Computed values

formula & space group & theory & remark & surface energy [J/m²] \\
\hline
tetragonal Rb4Cs2O (103) surface & I4/mmm, tetragonal & r2SCAN & perhaps lowered by a distortion & 0.08 \\
cubic Pt17Co12 (211) surface & I-43m, cubic & r2SCAN & - & 2.06 \\